| Formula | Symmetry | Theory | Remark | Result | observed |
|---|---|---|---|---|---|
| Hf2GeN4 | Pnma | DFT-r2SCAN | - | calculated minimum direct band gap 0.68 eV | - |
| HfWO4 | Pmc21 | r2SCAN+U | the magnetic order is undecided | magnetic moment per atom 0.33 μB per atom | - |
| β-lithium gallate | - | DFT-r2SCAN | - | G 50 GPa; Young's modulus 129 GPa | - |
| MgSc3GeN5 | R3m | DFT-r2SCAN | - | magnetic moment per atom 0.00 μB per atom | - |
| TaCo4Ge4 | C2/m | DFT-r2SCAN | - | maximum on-site magnetic moment 1.25 μ_B; saturation magnetization 0.00 T; magnitude of the spin polarization at the Fermi level 0.00 % | - |
| chromium titanium telluride (CrTi2Te2) | I4/mmm | DFT-r2SCAN | - | ρ_calc 5.97 g/cm3; decomposition energy (negative if stable) 236 meV atom⁻¹; crystal binding energy relative to isolated atoms 3.90 eV atom⁻¹; Fermi-level density of states 0.64 per eV per atom | - |
| lithium cobalt manganese oxide (LiCoMnO4) | P4_122 | r2SCAN+U | - | ρ_calc 4.73 g/cm3; decomposition energy (negative if stable) -35 meV atom⁻¹ | - |
| Co2TaO6 | P-31m | DFT-r2SCAN | - | bulk elastic modulus 282 GPa | - |
| zinc thioaluminate | R3 | DFT-r2SCAN | - | ρ_calc 2.18 g/cm3; crystal binding energy relative to isolated atoms 3.93 eV atom⁻¹ | ZnAl2S4 (wurtzite, P63mc): density 2.727 g/cm³ (calculated from lattice parameters) |
| ZnGeSb2 | P2_1/c | r2SCAN+rVV10 | - | volume 26.2 A^3/atom | - |
| Al3BC3 | P6_3/mmc | derived from HSE06 under pressure (with r2SCAN's cells and pressures) | - | magnitude of the derivative of the HSE06 energy gap with respect to ln V 0.74 eV | - |
| strontium molybdenum oxide (Sr8Mo6O21) | P1 | DFT-r2SCAN | - | ρ_calc 5.77 g/cm3; decomposition energy (negative if stable) 61 meV atom⁻¹; crystal binding energy relative to isolated atoms 5.72 eV atom⁻¹; Fermi-level density of states 0.05 per eV per atom | - |
| barium nickel arsenide (Ba2NiAs2) | Immm | DFT-r2SCAN | - | ΔE_f -0.97 eV atom⁻¹ | - |
| FeAlSi | Cmce | DFT-r2SCAN | - | G 84 GPa; Young's modulus 203 GPa | - |
| CuNbCO5 | P2_1/c | r2SCAN+rVV10 | - | magnetic moment per atom 0.00 μB per atom | - |
| manganese aluminum arsenide (Mn3AlAs3) | P3m1 | r2SCAN+rVV10 | the magnetic order is undecided | magnetic moment per atom 0.00 μB per atom | - |
| HP3-silicon disulfide | - | DFT-HSE06 | - | calculated bandgap 4.20 eV | - |
| Nb4BN2 | Cmcm | DFT-r2SCAN | - | bulk elastic modulus 279 GPa | - |
| Ru3Pd | Pmmn | DFT-r2SCAN | - | magnetic moment per atom 0.00 μB per atom | - |
| barium copper cobalt nitride (Ba2CuCoN2) | Pbcm | DFT-r2SCAN | - | maximum on-site magnetic moment 1.43 μ_B; saturation magnetization 0.00 T; magnitude of the spin polarization at the Fermi level 0.00 %; FM stabilisation energy against the most favourable competing order -191 meV per magnetic atom | - |
| Cu2NiWO5 | P-1 | r2SCAN+U | - | maximum on-site magnetic moment 1.63 μ_B; saturation magnetization 0.00 T; FM stabilisation energy against the most favourable competing order -7 meV per magnetic atom | - |
| TaNi9Ga2 | P4/mmm | DFT-r2SCAN | - | volume 11.4 A^3/atom | - |
| BaNiTe3 | P21/c | DFT-r2SCAN | - | magnetic moment per atom 0.00 μB per atom | - |
| strontium lanthanum arsenide (Sr3La2As4) | C2/m | DFT-r2SCAN | - | volume 32.3 A^3/atom | - |